DFT results

Within HSE, H migration by the interstitial mechanism in Si2N2O [Cmc21] (path: the lowest for long-range travel along one line, charge -1) (remark: a rival form or path lies close; not checked against measurements) is found to have a volume of migration, defined as +∂E_m/∂p of -4.2 Å^3, a biaxial strain sensitivity of the activation energy for migration, (001) plane, tension positive of 87 meV/% and a strain sensitivity of the diffusion (migration) barrier, ∂E_m/∂ε, uniaxial stress along [100], tension positive of 74 meV/%.
The reaction Si-N + H2S → Si-SH + H-N of one molecule with one Si-N bond in a-Si3N4 (mean of representative bonds, n = 3) was studied in rev-vdW-DF2 on r2SCAN+rVV10 geometries (remark: the same calculation in r2SCAN+rVV10 missed its lab check on reaction energies; a learned potential made the glass; many such bonds gave no path; at some sites the attacked bond doesn't fully break), where its product-state energy with the free molecule plus empty glass as the zero of energy (negative = more stable) equals 2.93 eV.
Within rev-vdW-DF2, CH2C(O)CHC(CH)O on Rh(211) is found to have a shortest adsorbate-to-substrate C–Rh bond distance of 2.03 Å, a shortest adsorbate-to-substrate O–Rh bond distance of 2.05 Å, a longest intra-adsorbate C-C bond length of 1.47 Å and a longest C-O bond length in the adsorbate of 1.32 Å.
substitutional Nb on one Si site 0.6 Å below the Si-terminated C54-TiSi2(111) surface (c > b > a cell setting) was studied in rev-vdW-DF2 (remark: this method missed its lab check on pure metals; the clean surface is partly reconstructed), where its reaction energy ΔE for host + Nb(s) → Nb-substituted host + Si(s) equals 1.88 eV and its energy change on moving the impurity to this site from an equivalent site 4.4 Å below the surface equals 0.42 eV.
the surface step MoI4* + SiH3* → MoI3* + SiH3I* on the silicon-terminated (110) face of Mo3Si was studied in harmonic transition-state theory on RPBE//rev-vdW-DF2 (remark: only an estimate, as no saddle converged), where its log₁₀(k_−1/s⁻¹), reverse step, per site with θ = 1 for each reacting adsorbate, T = 300 °C equals -2.0.
Within ωB97M-V/SMD//B3LYP-D4, H2SO4-promoted Si–N hydrolysis of the silicon nitride model cluster SiF3-NHSiH3 in water (1 M pre-complexed etchant, +3 explicit H2O, associative route) (remark: this method missed its lab check) is found to have an Int3 adduct free energy vs. free reactants (25 °C) of -33.2 kJ mol⁻¹, a ΔG for forming the fourth intermediate, an adduct, from the isolated reactants at 25 °C of -13.1 kJ mol⁻¹, a Gibbs energy of the fifth transition state relative to the separated reactants (Si-O breaks and H transfer, 25 °C) of 10.4 kJ/mol, a Gibbs free energy of the fifth intermediate (adduct) relative to the separated reactants at 25 °C of -15.6 kJ mol⁻¹ and a G_rel of the product complex (25 °C, reference: infinitely separated reactants) of -39.5 kJ mol⁻¹.
C2H4* → CH2CH* + H* on Ir(111) precovered with 3.9 CH3C/nm² (supercell area of 1.03 nm²) was studied in rev-vdW-DF2 (remark: this method missed its lab check on clean surfaces' barriers), where its forward activation barrier from the adsorbed reactant equals 0.47 eV, its reverse activation energy relative to the separately adsorbed products equals 0.61 eV and its coverage-induced shift of the transition-state energy from its clean-surface value, both relative to the gas phase equals 0.44 eV.
single-layer NbOBr2 with the NbOI2-type structure (at +4% strain along the metal-oxygen chain axis with the other axis held, relaxed from a polar start) was studied in r2SCAN+rVV10 (remark: not checked against measurements), where its lattice constant along the metal-oxygen chain axis equals 4.024 Å, its lattice constant along the halogen-bridged axis equals 6.999 Å, its thickness d (outermost atomic plane to outermost atomic plane) equals 4.18 Å, its metal dimerization (long minus short metal-metal distance across the halogen bridges) equals 0.990 Å, its in-plane electric polarisation (P_2D) equals 226 pC/m and its effective charge per metal atom averaged over the polar displacement equals 8.4 e.
Within r²SCAN, As on Al's site in alpha-Al2O3 [R-3c] (charge +2) is found to have an arsenic–oxygen distance for the 3 closest oxygen neighbors of 1.80 Å, a radial force constant k_r between As and each of its 3 nearest O neighbours of 11.8 eV/Å², a d(As–O) for the 4th–6th nearest O atoms of 1.89 Å and a radial spring constant between arsenic and the 4th to 6th closest oxygen atoms of 5.3 eV/Å².
TiO2 in the rutile structure with Sc on 1 of the Ti sites and F on 1 of the O sites in 16 formula units (lowest-energy config. found, zero-stress cell, s.g. Cm, ideal-rutile axes a ≤ b, monodomain, const. strain, 0 K) was studied in DFT-LDA (remark: the same calculation in r2SCAN+rVV10 missed its lab check; functionals disagree on how polar it is; the cell is polar, so this may be a frozen ferroelectric's response; undoped rutile TiO2 comes out much too soft), where its mean zero-frequency dielectric permittivity ε(0) equals 251, its static dielectric tensor component ε_aa equals 195, its static dielectric constant along b equals 195 and its c-axis static κ equals 362.
N on Si's site next to a vacancy of Si in diamond cubic Si [Fd-3m] (charge 0, spin 1/2, about Cs symmetry, nucleus: Si with 4 Si at 2.36 Å, 5.92 Å from the atom with the most spin, mean of 2 alike) was studied in HSE (remark: the isotropic part lacks core polarization), where its eigenvalue of A(²⁹Si) closest to zero equals -9.66 MHz, its ²⁹Si A-tensor principal component of second-largest magnitude equals -10.1 MHz and its ²⁹Si principal hyperfine coupling constant of largest magnitude equals -15.9 MHz.
the gas-phase dissociation In(EtCp)Me⁺ → In(EtCp) + CH3⁺ was studied in ωB97M-V//ωB97X-D3(BJ) (remark: not checked against measurements), where its ΔE of dissociation at 0 K equals 4.36 eV.